According to DFT-PBE, tetragonal TbRu2Si2 in I4/mmm (remark: 4f moments left out) has a net magnetic moment μ of 0.00 Bohr magnetons per atom.
According to r2SCAN+U, Ni3TeO6-type Mn$_2$ScSbO$_6$ has a net magnetic moment μ of 0.00 Bohr magnetons per atom.
At the DFT (r2SCAN) level, Na$_2$Mn$_2$OS$_2$ in I4/mmm, #139 shows a net magnetic moment μ of 0.00 Bohr magnetons per atom.
According to DFT-PBE, LaSb$_2$ (lanthanum diantimonide) in Cmce, #64 has a net magnetic moment μ of 0.00 Bohr magnetons per atom.
According to DFT (r2SCAN), Ca$_2$LaAg$_2$ in P4/mbm, #127 has a net magnetic moment μ of 0.00 Bohr magnetons per atom.
According to DFT (r2SCAN), K$_2$LaClF$_4$ in P4/mmm, #123 has a net magnetic moment μ of 0.00 Bohr magnetons per atom.
At the r2SCAN+rVV10 level, La$_2$NCl$_3$ in P4$_2$/mcm, #132 shows a net magnetic moment μ of 0.00 Bohr magnetons per atom.
At the DFT (r2SCAN) level, IrOF3 in Cc shows a net magnetic moment μ of 0.00 Bohr magnetons per atom.
At the DFT (r2SCAN) level, Hf$_2$Al$_3$C$_4$ in P6$_3$/mmc, #194 shows a net magnetic moment μ of 0.00 Bohr magnetons per atom.
According to hybrid DFT (HSE06), HgGa$_4$Sb$_4$Se in R3m, #160 has a net magnetic moment μ of 0.00 Bohr magnetons per atom.
At the DFT (r2SCAN) level, Y$_4$NiGa$_{12}$ in Im$\bar{3}$m, #229 shows a net magnetic moment μ of 0.00 Bohr magnetons per atom.
According to DFT-PBE, Gd$_6$AlSb$_2$ in P$\bar{6}$2m, #189 has a net magnetic moment μ of 5.32 Bohr magnetons per atom.
According to DFT (r2SCAN), Zr$_3$Cd in Pm$\bar{3}$m, #221 has a net magnetic moment μ of 0.00 Bohr magnetons per atom.
At the r2SCAN+U level, RbFeF$_4$ (rubidium tetrafluoroferrate(III)) in I$\bar{4}$2m, #121 (remark: the magnetic order is undecided) shows a net magnetic moment μ of 0.83 Bohr magnetons per atom.
According to DFT (r2SCAN), beta-LZC in C2/m, #12 has a net magnetic moment μ of 0.00 Bohr magnetons per atom.
According to r2SCAN+rVV10, CuVF$_4$ in I4$_1$md, #109 has a net magnetic moment μ of 0.33 Bohr magnetons per atom.